First-principles data

polar orthorhombic (Pca21) ZrO2 with La on 6.25% of the cation sites and compensating vacancies on 1.56% of the O sites, (111) film at 0% biaxial strain, one quasi-random Zr30La2O63 cell, lowest unconstrained path found for polarization reversal in 32 formula units | HSE06 on r²SCAN+rVV10 geometries (remark: not checked against measurements) | ΔEsw (switching barrier) 25.7 meV per formula unit
AlSb (F-43m), interstitial Zn, neutral | r2SCAN | direction-independent on-site spring constant k of zinc 3.3 eV/Å²
the aqueous conversion of [V(C5H7O2)(H2O)4]²⁺ (octahedral, triplet, ligand bound by 2 carbonyl O) to [V(C5H7O2)(H2O)5]²⁺ (capped octahedral, triplet, ligand bound by 2 carbonyl O), balanced by liquid water; ligand, in any protonation state: acetylacetonate | LC-ωPBE-D3(BJ)/SMD//B3LYP-D4 with no outer waters (remark: not checked against measurements) | Gibbs energy change under standard-state conditions at 25 °C 40.5 kJ mol⁻¹
amorphous indium zinc oxide with an atomic In:Zn ratio of 1:1, metal atom (of those within 4 Å) whose 1s level changes most at interstitial H (charge +1) | LAK ΔSCF on r²SCAN geometries (remark: not checked against measurements; a learned potential made the glass; without the cell's charged background, about 0.2 eV higher per unit of positive charge; some sites include a lasting rearrangement of the glass) | In 3d binding energy minus its mean value in the defect-free film (averaged over 14 In sites) 0.23 eV | ΔEB(In 3d) relative to the In average in the defect-free film (minimum of 14 In sites) 0.00 eV | XPS binding-energy shift of In 3d from the indium average in the defect-free film (highest value among 14 sites where the probed atom is In) 0.49 eV | mean In 3d core-level binding-energy shift over the 5 sites bonded to 5 O (relative to the In mean in the defect-free film) 0.18 eV | mean In 3d core-level binding-energy shift over the 8 sites bonded to 6 O (relative to the In mean in the defect-free film) 0.23 eV
CdTe (F-43m), Cd vacancy at the Te core of the 30° Shockley partial, Burgers vector 1/6⟨112⟩, line along ⟨110⟩, glide plane (111), lowest core structure found, one defect per 18.5 Å of line | HSE06 on r²SCAN geometries (remark: the same calculation in r2SCAN missed its lab check in Si) | binding energy to the dislocation (positive = attractive) at a Fermi level 0.82 eV above the VBM 0.98 eV | binding energy to the dislocation (positive = attractive) at a Fermi level 1.46 eV above the VBM -0.30 eV
cubic Y2O3, Hf-for-Y substitution paired with a F-for-O substitution, charge -1, spin 1/2, on the Y site with 6 O at a mean 2.28 Å, about C1 symmetry, nucleus: Y with 6 O at 2.24 to 2.39 Å, 3.77 Å from the atom with the most spin | r²SCAN on HSE06 geometries (remark: hardly checked against measurements for such a metal; the orbital term is left out, and may be large; the isotropic part lacks core polarization) | ⁸⁹Y isotropic hyperfine coupling constant -23.9 MHz | A_dip(⁸⁹Y) (A∥ = A_iso + 2A_dip) -3.22 MHz
protolysis reaction TiF4(g) + CH3C(O)OH(g) → Ti(CH3C(O)O)F3(g) + HF(g) | CCSD(T)//ωB97X-D3(BJ) (remark: the same calculation in ωB97M-V missed its lab check on transition metals' reaction enthalpies) | enthalpy change of the reaction at 298 K 10.7 kJ mol⁻¹
Si-substituted Hf0.25Zr0.75O2 (monoclinic, P21/c) with a Si cation fraction of 6.25%, fully relaxed, single Zr23Hf7Si2O64 SQS | LDA | mean static k value at fixed strain 18.1 | ε_min^S (static, smallest principal value) 15.7 | intermediate principal static κ at fixed strain 18.4 | largest principal low-frequency dielectric constant, clamped (fixed strain) 20.3
amorphous indium gallium oxide with an atomic In:Ga ratio of 2:1, O atom (bonded to 3 In and 1 Ga at 2.00 to 2.31 Å), melt-quench model no. 3, without defects | r2SCAN (remark: such values missed their lab check; a learned potential made the glass) | NQCC C_Q for ¹⁷O -1.64 MHz | asymmetry parameter η of the electric field gradient tensor 0.84
the aqueous equilibrium [Sn(OH)6]²⁻ + C6H8O7 ⇌ [Sn(C6H5O7)(OH)3]²⁻ + 3 H2O, ligand, in any protonation state: citrate | PBE0-D3(BJ)/SMD//B3LYP-D4 with no outer waters (remark: not checked against measurements, and ωB97M-V/SMD's mean absolute error on binding constants is 9.3 log units) | log_10 K (25 °C) 27.3
MgO, Sc-for-Mg substitution paired with a B-for-Mg substitution, defect charge +2, Cs point symmetry | RPBE at r²SCAN's lattice | interatomic distance d_B–O from the defect B, averaged over 3 adjacent O atoms 1.417 Å
amorphous In-Ga-Zn-O (In:Ga:Zn = 1:1:2), In atom (neighbours O at 2.14, 2.17, 2.18 and 2.18 Å; H at 2.38 Å; nearest metal Zn at 2.75 Å; 2.02 Å from the defect) with the most spin in its sphere at an O vacancy holding one H (charge 0; as H on metal; the missing O was bonded to 3 In and 1 Zn; nearest metals Zn at 1.9 Å, In at 2.0 Å, In at 2.3 Å, In at 2.6 Å and Zn at 3.7 Å) | r2SCAN (remark: a learned potential made the glass; it may ionize in a larger cell; this form is never the stable one in HSE06) | s-like net spin within the atom's PAW radius 0.146 electrons | atomic p spin population (PAW sphere) 0.053 electrons | d-orbital spin population in the atom's PAW sphere 0.003 electrons
an As dangling bond (backed by two Ga and one As) near the interface of Al2O3 on As-terminated GaAs(001), 1.2 Å into the GaAs from interface 1, the upper As-terminated (001) face of GaAs against Al2O3, total charge -1, reaction: As-H + H in a bond of the channel → bare As + H2 | HISS + transition-state theory with a kT/h prefactor (remark: one path at one site in one model; the bonds that change differ from those named; more than one step, with one saddle converged; not checked against measurements) | log10 kf (kf in s⁻¹, ZPE-corrected) at 125 °C -5.7 | log10 kf (kf in s⁻¹, ZPE-corrected) at 400 °C 2.1 | log10 of the ZPE-corrected reverse rate constant in s⁻¹ at 125 °C -2.9 | log10 of the ZPE-corrected reverse rate constant in s⁻¹ at 400 °C 3.8
GaN, Sc-for-Ga substitution paired with a F-for-N substitution, spin-polarized, total moment 0 μB at charge state +2 and 1 μB at charge state +1 | HISS (remark: one charge is never the lowest (negative U); one vibration describes it poorly; such barriers missed their lab check, and real ones can be far lower) | classical barrier for hole capture at charge state +1 (configuration-coordinate diagram) 0.65 eV
a single Hf adatom on TiN(111), with a full layer of O in the places of the next N | transition-state theory on RPBE (remark: the same calculation in r2SCAN+rVV10 missed its lab check on barriers; an idealized termination; the prefactor is assumed, and may be tenfold off) | hop frequency per pathway in the easiest direction at 25 °C 2.4e-07 s⁻¹ | hop frequency per pathway in the easiest direction at 100 °C 0.0024 s⁻¹ | hop frequency per pathway in the easiest direction at 250 °C 95 s⁻¹ | hop frequency per pathway in the easiest direction at 400 °C 36000 s⁻¹
*CH3C(CH)OH → *CH3C(CH)O + *H over Ir(100) | r²SCAN+rVV10//rev-vdW-DF2 (remark: not checked against measurements) | reaction energy for separately adsorbed reactants and products -0.83 eV
a-InGaZnO4 at a low density of 4.75 g/cm³, O atom (bonded to 2 In and 1 Zn; 2.97 Å from the defect) at an O vacancy (charge 0; the missing O was bonded to 2 In and 1 Ga; nearest metals Ga at 1.4 Å, In at 2.0 Å, In at 2.0 Å, Ga at 3.1 Å and Zn at 3.1 Å) | LAK on r²SCAN geometries (remark: such values missed their lab check; a learned potential made the glass) | NQCC C_Q for ¹⁷O 4.44 MHz
reaction of MoO2Cl2 with CH3CH2OH to form MoO2(CH3CH2O)Cl and HCl in the gas phase | transition-state theory with Eckart tunneling on ωB97M-V//ωB97X-D3(BJ) (remark: this method missed its lab check on rates) | log10 of the reaction efficiency k/k_coll at 100 °C in the high-pressure limit -8.8 | log10 of the reaction efficiency k/k_coll at 200 °C in the high-pressure limit -8.2 | log10 of the reaction efficiency k/k_coll at 300 °C in the high-pressure limit -7.8 | log10 of the reaction efficiency k/k_coll at 400 °C in the high-pressure limit -7.4
α-quartz SiO2(0001) with 9.7 geminal silanols per nm², reaction O-H* + AlMe3 → O-AlMe2* + CH4 (first ligand exchange), 1.44 nm² cell | transition-state theory on ωB97M-V//r²SCAN+rVV10 with a CCSD(T) cluster correction (remark: r2SCAN+rVV10 missed its lab check on barriers) | log₁₀ of the rate of crossing the barrier from the gas, per free site, in s⁻¹, at p = 1 Torr and T = 100 °C 1.5 | log₁₀ of the rate of crossing the barrier from the gas, per free site, in s⁻¹, at p = 1 Torr and T = 200 °C 1.0 | log₁₀ of the rate of crossing the barrier from the gas, per free site, in s⁻¹, at p = 1 Torr and T = 300 °C 0.6 | log₁₀ of the rate of crossing the barrier from the gas, per free site, in s⁻¹, at p = 1 Torr and T = 400 °C 0.4 | log10(k/s⁻¹) from the adsorbed state at 100 °C 2.4 | log10(k/s⁻¹) from the adsorbed state at 200 °C 4.5
interstitial O near SiO2 on Si-strained Si0.75Ge0.25(001), in Si0.75Ge0.25, 0.8 Å from interface 2, bonds to 2 Si in charge state 0, to 2 Si in charge state -2 | HISS (remark: one site in one model; one charge is only metastable; its rebonding leaves an atom further out short of a bond; the same calculation in HSE06 missed its lab check) | Et − Ev (0/-1), Si0.75Ge0.25 4.75 eV | Et − Ev (0/-2), Si0.75Ge0.25 2.76 eV
Ga vacancy near the interface of SiO2 on polar Al0.25Ga0.75N, Al0.25Ga0.75N side of interface 1 (metal face (0001), against SiO2), 5.8 Å deep, coordinated by 4 N | HISS (remark: one site in one model; the defect moves or rebonds away from this site; includes a wider rearrangement of the stack; not converged with the cell's size; an unsure charge correction; the same calculation in HSE06 missed its lab check) | Et − Ev (+4/+3), Al0.25Ga0.75N 0.76 eV | Et − Ev (+3/0), Al0.25Ga0.75N 1.21 eV
HfB2 (P6/mmm), Ag migration by the vacancy mechanism, on Hf's site, paired with a vacancy of Hf, rich limits set by the pure elements or spontaneous vacancies, ignoring other compounds | RPBE on r²SCAN geometries (remark: the same calculation in r2SCAN missed its lab check; may not be converged with the cell's size; diffusion in real samples may be far faster) | Q with thermal equilibrium vacancies (Hf-rich limit) 9.24 eV | Q with thermal equilibrium vacancies (B-rich limit) 6.30 eV
perovskite BaTiO3 with 2 K for Ba and 2 Ta for Ti per 8 formula units, single SQS supercell, relaxed to zero stress, Cm symmetry, pseudocubic lattice with a ≤ b ≤ c, monodomain at 0 K, strain clamped | PBEsol (remark: the same calculation in r2SCAN+rVV10 missed its lab check; the cell is polar, so this may be a frozen ferroelectric's response) | b-axis large-signal dielectric constant κ for a ±1 MV/cm field swing 74.4 | P_ind along b (E = 1 MV/cm, stiffer sense) 5.59 μC/cm² | stored energy density U under an electric field of 1 MV/cm in the less polarizable sense along b 2.65 J/cm³ | b-axis polarisation at 1 MV/cm relative to zero field (softer sense) 7.42 μC/cm² | volumetric capacitive energy density at 1 MV cm⁻¹ along b, for the field sign giving the larger induced polarization 3.83 J/cm³
amorphous In-Ga-Zn-O (In:Ga:Zn = 1:4:1), O atom (bonded to 2 In and 1 Ga; to 2 In and 2 Ga without the defect; 2.84 Å from the defect) at interstitial H (charge -1; as H on metal; nearest metals Ga at 1.8 Å, In at 1.9 Å, Ga at 2.2 Å, Ga at 3.2 Å and Ga at 3.3 Å) | r2SCAN (remark: such values missed their lab check; a learned potential made the glass; usually not the lowest form at this charge; includes a lasting rearrangement of the glass) | NQCC C_Q for ¹⁷O 4.63 MHz | asymmetry parameter η of the electric field gradient tensor 0.47
amorphous indium gallium oxide with an atomic In:Ga ratio of 1:2, O atom (neighbours Ga at 1.98 Å (which has 6 O), In at 2.12 Å (5 O), In at 2.12 Å (5 O), Ga at 2.34 Å (5 O)), defect-free quenched configuration #2, spectral broadening 1 eV, measured ZnO peak used as the energy calibration standard | LAK with a full core hole on r²SCAN geometries (remark: such values missed their lab check; a learned potential made the glass) | O K-edge absorption onset at a cross section of 0.25 Mb 531.21 eV | O K-edge XAS centroid (528–548 eV) 538.68 eV | location of the 1st of 3 maxima in the O K-edge absorption cross-section 532.2 eV | position of the 2nd of 3 oxygen K-edge absorption peaks 534.8 eV | O K-edge absorption peak energy (3rd of 3 peaks) 539.7 eV
amorphous Ga-Zn oxide (Ga:Zn = 1:2), H atom (neighbours Zn at 1.65 Å (which has 3 O), Zn at 1.71 Å (3 O); nearest O at 2.91 and 2.96 Å) at an O vacancy holding one H (charge 0; as H on metal; the missing O was bonded to 1 Ga and 2 Zn; nearest metals Zn at 1.7 Å, Ga at 1.9 Å, Zn at 2.3 Å, Zn at 3.2 Å and Zn at 3.4 Å) | LAK on r²SCAN geometries (remark: a learned potential made the glass; it may ionize in a larger cell; this form is never the stable one in HSE06) | s-like net spin within the atom's PAW radius 0.041 electrons
O-site N in amorphous Ga-Zn mixed oxide ([Ga]:[Zn] = 5:1), for EF at the conduction band minimum and ½N2 and ½O2 reservoirs, at the oxygen site formerly bound to gallium at 1.84, 1.86 and 2.01 Å | HISS (remark: a learned potential made the glass; not checked against measurements, and a related check on crystals missed; one site in one model; may include the glass's own relaxation; includes a lasting rearrangement of the glass) | ΔEf (charge +1) 7.07 eV
cyclo[CH(CH3)CH2N(CH3)2SiHO] adsorbed on Ni(111) | optB88-vdW//rev-vdW-DF2 (remark: the same calculation in rev-vdW-DF2 missed its lab check) | E_form relative to CH4, NH3, SiH4, H2O and H2 gases 1.38 eV
cubic AlP, Ca-for-Al substitution | HSE06 (remark: not checked against measurements) | E_ZPL (electron capture, initial charge 0) 1.71 eV | relaxation energy E_rel (electron capture, initial charge 0) 0.35 eV | average phonon energy for electron capture in charge state 0 34 meV | lower-bound Huang-Rhys factor for capture of an electron by the defect with charge 0 10.3 | classical barrier for nonradiative electron capture in the 0 charge state 1.32 eV | PL peak position for radiative electron capture by the 0 charge state 1.36 eV
ZrO2(-111) (monoclinic, hydroxylated, bridging OH at 4.5 nm⁻²), C atom (bonded to 3 H and N; one of 3 alike) of intact adsorbed NMe3, 0.75 nm⁻² coverage | r²SCAN ΔSCF on r²SCAN+rVV10 geometries (remark: its lab check passed, but had no case like this) | EB(C 1s) (adsorbate-free surface E_vac = 0, calibrated to one experimental line) 290.27 eV
polar orthorhombic (Pca21) HfO2 with Er on 6.25% of the cation sites and compensating vacancies on 1.56% of the O sites, uniform cation-plane-crossing switching path through Pbcm (oxygen crosses), (001) film, ε_biax = 0%, one quasirandom Hf30Er2O63 cell | r2SCAN (remark: not checked against measurements) | ΔEsw (switching barrier) 179.0 meV per formula unit | energy of the switched state referenced to the as-built state, dopants staying on the same sites 3.0 meV per formula unit | spontaneous polarization Ps (half the switched charge along c) 68.5 μC/cm²
WSe2, recoiling Se atom, 2H polytype, bonded to 3 W, 150-atom cell at 0 K, at r2SCAN+rVV10's lattice, kicked about 3° off the line of one of its bonds, away from that neighbour, 98° from pointing at a bonded neighbour, 133° from the c axis, on a line that passes 2.3 Å from the Se atom 3.0 Å ahead | r²SCAN molecular dynamics | maximum kinetic energy of any atom other than the PKA at a recoil energy of 6.91 eV 2.1 eV | maximum kinetic energy of any atom other than the PKA at a recoil energy of 8.29 eV 2.8 eV | maximum kinetic energy of any atom other than the PKA at a recoil energy of 9.95 eV 3.1 eV | maximum kinetic energy of any atom other than the PKA at a recoil energy of 10.9 eV 0.3 eV | maximum kinetic energy of any atom other than the PKA at a recoil energy of 11.9 eV 0.5 eV